DFT results

As4Se5S, ultrathin sheet
functional: PET-OMat-S+D3(BJ) (machine-learned potential)
energy of mixing from As2S3 and As2Se3 as such sheets: 3.674 meV/atom